Calculated properties

Task: estimate the B2GP-PLYP-D3(BJ)//ωB97X-D3(BJ) result for the gas-phase DEA reaction OsH2 + e⁻ → OsH + H⁻ (remark: not checked against measurements).
Answer: Eth (thermochemical, 0 K) 2.21 eV

Q: What does PBE0-D3(BJ)//ωB97X-D3(BJ) give for the gas-phase dissociative electron attachment e⁻ + AsCl2(NHtBu) → AsCl(NHtBu) + Cl⁻ (remark: not checked against measurements)?
A: The Eth (thermochemical, 0 K) is -0.19 eV.

Task: estimate the r2SCAN-D4//ωB97X-D3(BJ) result for the gas-phase ion-pair formation e⁻ + GaMe2(AsH3) → GaMe2⁻ + AsH3⁺ + e⁻ (remark: not checked against measurements).
Answer: Eth (thermochemical, 0 K) 9.11 eV

Task: estimate the ωB97M-V//ωB97X-D3(BJ) result for the gas-phase dissociative electron attachment e⁻ + InMe2(NH3) → InMe2⁻ + NH3 (remark: not checked against measurements).
Answer: Eth (thermochemical, 0 K) -0.73 eV

Task: estimate the CCSD(T)//ωB97X-D3(BJ) result for the gas-phase dissociative electron attachment e⁻ + As(OEt) → As + OEt⁻ (remark: not checked against measurements).
Answer: Eth (thermochemical, 0 K) 1.00 eV

Task: estimate the PBE0-D3(BJ)//ωB97X-D3(BJ) result for the gas-phase dipolar dissociation e⁻ + Mo(CF3)Cl5 → MoCl5⁻ + CF3⁺ + e⁻ (remark: not checked against measurements).
Answer: Eth (thermochemical, 0 K) 5.23 eV

Task: estimate the ωB97M-V//ωB97X-D3(BJ) result for the gas-phase dissociative ionization e⁻ + SnMe3(CF3) → SnMe2(CF3)⁺ + CH3 + 2 e⁻ (remark: not checked against measurements).
Answer: Eth (thermochemical, 0 K) 10.16 eV

Q: What does PBE0-D3(BJ)//ωB97X-D3(BJ) give for dissociative electron capture by gaseous SiFBr2 to give SiFBr⁻ and atomic bromine (remark: not checked against measurements)?
A: The Eth (thermochemical, 0 K) is 1.21 eV.

Task: estimate the r2SCAN-D4//ωB97X-D3(BJ) result for dissociative electron attachment to gas-phase C2H5F producing CH2F⁻ and CH3 (parent molecule: fluoroethane) (remark: not checked against measurements).
Answer: Eth (thermochemical, 0 K) 3.58 eV

Q: What does CCSD(T)//ωB97X-D3(BJ) give for the gas-phase electron-impact dissociative ionization In(SiH3)3 + e⁻ → SiH3⁺ + In(SiH3)2 + 2e⁻ (remark: not checked against measurements)?
A: The Eth (thermochemical, 0 K) is 10.69 eV.

Task: estimate the PBE0-D3(BJ)//ωB97X-D3(BJ) result for the gas-phase dissociative electron attachment e⁻ + Ti(OEt)3 → Ti(OEt)2 + OEt⁻ (remark: not checked against measurements).
Answer: Eth (thermochemical, 0 K) 2.98 eV

Task: estimate the B2GP-PLYP-D3(BJ)//ωB97X-D3(BJ) result for dissociative electron attachment to gas-phase Pb(OH)3 producing Pb(OH)2⁻ and OH (remark: not checked against measurements).
Answer: Eth (thermochemical, 0 K) 0.11 eV